Calculated properties

ωB97M-V//ωB97X-D3(BJ) predicts that gaseous Pt(MeCp)HMe2 (name: hydridodimethyl(methylcyclopentadienyl)platinum) has a proportion of C 2p character in the extra electron's orbital at the rearranged anion geometry of 61 %, a proportion of Pt 5d character in the extra electron's orbital at the rearranged anion geometry of 20 %, a proportion of H 1s character in the extra electron's orbital at the rearranged anion geometry of 14 % and an rms radius of the added electron's orbital after rearrangement of the anion of 2.2 Å.